{"compound": "Ti7ZrC4", "space_group": "Pm, #6", "system": "neutral carbon vacancy defect (site 1 of 3), 36 atoms per supercell", "method": "HSE", "average DOS within approximately ±0.4 eV of the Fermi level [states/eV per atom]": 0.506}
{"compound": "Ag3Pt2La", "space_group": "P6/mmm, #191", "system": "neutral silver antisite on the platinum site, 36 atoms per supercell", "method": "TM", "average DOS within approximately ±0.4 eV of the Fermi level [states/eV per atom]": 0.386}